First-principles data

| Compound | Space group | System | experiment | Method | Remark | Result |
|---|---|---|---|---|---|---|
| PbGe2F6 | C2/m | neutral F vacancy (site 1 of 2), 36-atom cell | - | DSH | doubtful | calculated widest gap near the Fermi level 3.054 eV |
| monoclinic LiMgFeO3 | C2 | neutral Li monovacancy, 36-site supercell | - | HSE06 | - | calculated widest gap near the Fermi level 2.316 eV; calculated gap between filled and empty levels 0.000 eV; net spin moment of the cell 1 μB; largest spin moment on one atom 4.164 μB |
| rhombohedral Rb2FeSe2O6 | R-3m | In substituting for Fe, on 1 of 4 sublattice sites | - | M08-HX | doubtful | calculated widest gap near the Fermi level 5.254 eV |
| orthorhombic magnesium orthosilicate | Cmc21 | Sn substituting for Mg (4-fold site), on 1 of 20 sublattice sites | undoped Mg2SiO4 (forsterite, Pnma): band gap = 8.7 eV (300 K, normal-incidence specular reflectance) | HSE06 | - | calculated widest gap near the Fermi level 3.553 eV; calculated gap between filled and empty levels 3.553 eV |
| RhBiS | P213 | Sb substituting for Bi, 1 in 8 | - | evGW0@PBEsol | - | calculated widest gap near the Fermi level 0.929 eV; calculated gap between filled and empty levels 0.929 eV |
| monoclinic Hg3Zn5S4Te4 | Pm | - | - | HSE06 | - | calculated widest gap near the Fermi level 0.330 eV; calculated gap between filled and empty levels 0.330 eV |
| monoclinic CdZn4Se2Te3 | Cm | - | - | HSE06 | - | calculated widest gap near the Fermi level 1.117 eV; calculated gap between filled and empty levels 1.117 eV |
| monoclinic Mg2CdZn3S6 | Cm | neutral S monovacancy (next to 1 Cd, 1 Mg and 2 Zn), 48-site supercell | - | HSE06 | - | calculated widest gap near the Fermi level 3.058 eV; calculated gap between filled and empty levels 3.058 eV |